CuIn₄AlS₈ [P4̄2m] by DFT (PBEsol) (remark: doubtful) → hole mass (harmonic mean over directions) 1.899 m_e
MgZnGeO₄ [Imma] by DFT (r2SCAN) → hole mass (harmonic mean over directions) 0.944 m_e, highest zone-centre vibration of the computed cell 715.2 cm⁻¹
CsLiHgTe₂ [I4̄m2] by DFT (PBEsol) → hole mass (harmonic mean over directions) 0.234 m_e, shear modulus (Hill average) 11.87 GPa, Young's modulus (Hill average) 29.88 GPa, elastic constant C11 45.50 GPa, elastic constant C12 7.99 GPa
Na₂Ge₂O₅ [C2/m] by r2SCAN+D3(BJ)-ATM → hole mass (harmonic mean over directions) 2.747 m_e
PbLa2TiO6 [P21/c] by DFT (PBEsol) → hole mass (harmonic mean over directions) 0.839 m_e
KAlS₂ [I4̄m2] by OFR2 → hole mass (harmonic mean over directions) 1.142 m_e
K2CdTiO4 [I-4] by r2SCAN+D3(BJ)-ATM (remark: doubtful) → hole mass (harmonic mean over directions) 6.332 m_e
ordered In₀.₅Ga₀.₅S [C2] by DFT (PBEsol) → hole mass (harmonic mean over directions) 0.955 m_e, shear modulus (Hill average) 8.40 GPa, Young's modulus (Hill average) 19.17 GPa, highest zone-centre vibration of the computed cell 377.9 cm⁻¹, Poisson's ratio (Hill average) 0.141, longitudinal speed of sound in a polycrystal 2.245 km/s
Ag₂SiS₃ [Cmc2₁] by LMBJ → hole mass (harmonic mean over directions) 0.991 m_e
MgTa₂O₆ [Amm2] by r2SCAN+D3(BJ) (remark: doubtful) → hole mass (harmonic mean over directions) 3.184 m_e
Hg₂Mg₄SeTe₅ [P3m1] by DFT (r2SCAN) (remark: doubtful: the gap is so narrow that the bands may be inverted) → hole mass (harmonic mean over directions) 0.245 m_e
PbIn₄P₄Se [R3m] by r2SCAN+rVV10 (remark: doubtful) → hole mass (harmonic mean over directions) 0.290 m_e
Li3PO4 [P-3m1] by r2SCAN+D3(BJ) (remark: doubtful) → hole mass (harmonic mean over directions) 3.242 m_e
ordered Sc₀.₂₅Ga₀.₂₅Al₀.₅N [P3m1] by DFT (PBEsol) → hole mass (harmonic mean over directions) 0.837 m_e, shear modulus (Hill average) 79.07 GPa, Young's modulus (Hill average) 206.8 GPa, elastic constant C11 310.4 GPa, elastic constant C12 119.5 GPa
ordered Mg₀.₅Hg₀.₅Te₀.₇₅Se₀.₂₅ [Fmm2] by mBJ → hole mass (harmonic mean over directions) 0.329 m_e
Li4IClBr2 [I-4] by TASK (remark: doubtful) → hole mass (harmonic mean over directions) 2.143 m_e